We ran GGA-PBEsol on a single Ru adatom on the Ta(110) surface whose outermost layer is one-quarter Co (remark: the adatom is metastable, as it's lower once it enters or rearranges the surface; it's partly embedded in the top layer; the added element's arrangement is assumed) and found that its distance to the nearest Co atom (at its lowest site) is 2.27 Å, its height above the clean surface's outermost atom (at its lowest site) is 0.61 Å, its Bader charge (at its lowest site) is -1.00 e and its magnitude of its Hirshfeld spin moment (at its lowest site) is 0.00 μB.